crystal & space group & functional & volume per atom [Å3/atom] \\
\hline
InAlGaAs$_2$Sb & P1 & HSE06 hybrid DFT & 26.6 \\
TiAg$_4$ & I4/m & GGA-PBEsol & 16.3 \\
Sc2RuZn2 & I4/mmm & GGA-PBEsol & 16.5 \\
Ru2CoNiAl4 & Cmmm & PET-OMat-S (machine-learned potential) & 12.7 \\
SrScAgTe$_3$ & Cmcm & PET-OMAD-S (machine-learned potential) & 27.9 \\
strontium trisulfide & P$\bar{4}$2$_1$m & PET-MAD-S 1.6 (machine-learned potential) & 22.6 \\
HfTiNi$_2$Si$_2$ & Pmn2$_1$ & SevenNet-0 (machine-learned potential) & 14.0 \\
TiRh$_2$Ge & I4/mmm & PET-OMAD-S (machine-learned potential) & 13.8 \\